DFT results

Ba-doped antipolar orthorhombic Pbca HfO₂ with 3.12% Ba on the cation sites and 1.56% charge-compensating O vacancies on the O sites, on a (111) polar-phase template at 0% epitaxial strain, in its own energetically favored orientation, one Hf₃₁BaO₆₃ quasirandom configuration
functional: DFT (LDA)
remark: not checked against measurements
min(apc, bpc, cpc): 4.966 Å
intermediate pseudo-cubic cell parameter: 5.033 Å
maximum pseudocubic lattice parameter: 5.201 Å

Ti-doped tetragonal Hf₀.₅Zr₀.₅O₂ (P42/nmc) with 6.25% of the cation sites substituted, on a (111) polar-phase template at -3% epitaxial strain, in its own energetically favored orientation, one Hf₁₅Zr₁₅Ti₂O₆₄ quasirandom configuration
functional: r2SCAN+rVV10
remark: not checked against measurements; the tetragonal cell is distorted, and is tetragonal only on average
min(apc, bpc, cpc): 5.093 Å
intermediate pseudo-cubic cell parameter: 5.100 Å
maximum pseudocubic lattice parameter: 5.253 Å

polar orthorhombic (Pca21) ZrO2 with Sr on 3.12% of the cation sites and compensating vacancies on 1.56% of the O sites, clamped to the polar phase's (001) plane at +2% biaxial strain, in its own lowest orientation, one quasi-random Zr31SrO63 cell
functional: r2SCAN+rVV10
remark: not checked against measurements
min(apc, bpc, cpc): 5.010 Å
intermediate pseudo-cubic cell parameter: 5.167 Å
maximum pseudocubic lattice parameter: 5.387 Å

o-HfO₂ (Pca2₁, polar), epitaxially strained to the (001) plane of the polar phase at +1% biaxial strain, in its own lowest-energy orientation
functional: r2SCAN+rVV10
remark: not checked against measurements
min(apc, bpc, cpc): 4.991 Å
intermediate pseudo-cubic cell parameter: 5.069 Å
maximum pseudocubic lattice parameter: 5.283 Å

monoclinic P21/c phase of HfO₂ with 3.12 cat.% Sn and an uncompensated O-vacancy site fraction of 1.56%, fully relaxed Hf₃₁SnO₆₃ supercell, one special quasi-random structure
functional: DFT (r2SCAN)
remark: not checked against measurements
min(apc, bpc, cpc): 5.102 Å
intermediate pseudo-cubic cell parameter: 5.188 Å
maximum pseudocubic lattice parameter: 5.293 Å

Al/F co-doped ZrO₂ (antipolar o-phase, Pbca, 3.12% Al on cation sites, 1.56% F on anion sites), fully relaxed Zr₃₁AlO₆₃F supercell, one special quasi-random structure
functional: DFT (PBEsol)
remark: not checked against measurements
min(apc, bpc, cpc): 5.015 Å
intermediate pseudo-cubic cell parameter: 5.066 Å
maximum pseudocubic lattice parameter: 5.239 Å

monoclinic (P21/c) HfO2 with Sn on 18.8% of the cation sites, stress-free, one quasi-random Hf26Sn6O64 cell
functional: hybrid DFT (HSE06)
remark: not checked against measurements
min(apc, bpc, cpc): 5.119 Å
intermediate pseudo-cubic cell parameter: 5.131 Å
maximum pseudocubic lattice parameter: 5.359 Å

Lu/Ta co-doped tetragonal ZrO₂ (P42/nmc) with 12.5% Lu and 12.5% Ta on the cation sites, fully relaxed Zr₂₄Lu₄Ta₄O₆₄ supercell, one special quasi-random structure
functional: DFT (PBEsol)
remark: not checked against measurements
min(apc, bpc, cpc): 5.082 Å
intermediate pseudo-cubic cell parameter: 5.098 Å
maximum pseudocubic lattice parameter: 5.170 Å

germanium-doped Hf₀.₅Zr₀.₅O₂, antipolar orthorhombic phase (Pbca), dopant concentration 6.25% of cation sites, on a (111) polar-phase template at -2% epitaxial strain, in its own energetically favored orientation, one Hf₁₅Zr₁₅Ge₂O₆₄ quasirandom configuration
functional: DFT (LDA)
remark: not checked against measurements
min(apc, bpc, cpc): 4.929 Å
intermediate pseudo-cubic cell parameter: 4.970 Å
maximum pseudocubic lattice parameter: 5.150 Å

tetragonal (P42/nmc) ZrO2 with Ge on 6.25% of the cation sites, clamped to the polar phase's (001) plane at -2% biaxial strain, in its own lowest orientation, one quasi-random Zr30Ge2O64 cell
functional: DFT (r2SCAN)
remark: not checked against measurements
min(apc, bpc, cpc): 4.952 Å
intermediate pseudo-cubic cell parameter: 5.129 Å
maximum pseudocubic lattice parameter: 5.212 Å

Zr-doped orthorhombic Pbcn HfO₂ with 75% of cation sites doped, fully relaxed Zr₂₄Hf₈O₆₄ supercell, one special quasi-random structure
functional: r2SCAN+rVV10
min(apc, bpc, cpc): 4.980 Å
intermediate pseudo-cubic cell parameter: 5.202 Å
maximum pseudocubic lattice parameter: 5.675 Å

tetragonal (P42/nmc) ZrO2 with La on 6.25% of the cation sites and Ta on 6.25% of the cation sites, clamped to the polar phase's (001) plane at 0% biaxial strain, in its own lowest orientation, one quasi-random Zr28La2Ta2O64 cell
functional: r2SCAN+rVV10
remark: not checked against measurements
min(apc, bpc, cpc): 5.097 Å
intermediate pseudo-cubic cell parameter: 5.114 Å
maximum pseudocubic lattice parameter: 5.290 Å

Sc/Ta co-substituted Hf₀.₅Zr₀.₅O₂ (monoclinic, P21/c) with cation fractions of 6.25% and 6.25%, respectively, fully relaxed Hf₁₄Zr₁₄Sc₂Ta₂O₆₄ supercell, one special quasi-random structure
functional: r2SCAN+rVV10
remark: not checked against measurements
min(apc, bpc, cpc): 5.097 Å
intermediate pseudo-cubic cell parameter: 5.193 Å
maximum pseudocubic lattice parameter: 5.264 Å

HfO₂ in the centrosymmetric orthorhombic Pbcn structure with aluminum and titanium substituting for 12.5% and 6.25% of the cations, respectively, and charge-balancing vacancies at 3.12% of the oxygen positions, fully relaxed Hf₂₆Al₄Ti₂O₆₂ supercell, one special quasi-random structure
functional: r2SCAN+rVV10
remark: not checked against measurements
min(apc, bpc, cpc): 4.860 Å
intermediate pseudo-cubic cell parameter: 5.128 Å
maximum pseudocubic lattice parameter: 5.584 Å

Hf₀.₅Zr₀.₅O₂ in the tetragonal P42/nmc structure with Ga replacing 6.25% of the cations, charge-balanced by vacancies on 1.56% of the O sites, on a (111) polar-phase template at -2% epitaxial strain, in its own energetically favored orientation, one Hf₁₅Zr₁₅Ga₂O₆₃ quasirandom configuration
functional: DFT (PBEsol)
remark: not checked against measurements; the tetragonal cell is distorted, and is tetragonal only on average
min(apc, bpc, cpc): 5.075 Å
intermediate pseudo-cubic cell parameter: 5.090 Å
maximum pseudocubic lattice parameter: 5.210 Å

polar o-ZrO₂ with 3.12% of the cations replaced by Ba and 1.56% of the O sites left vacant as compensation, on a (111) polar-phase template at 0% epitaxial strain, in its own energetically favored orientation, one Zr₃₁BaO₆₃ quasirandom configuration
functional: DFT (PBEsol)
remark: not checked against measurements
min(apc, bpc, cpc): 5.053 Å
intermediate pseudo-cubic cell parameter: 5.094 Å
maximum pseudocubic lattice parameter: 5.276 Å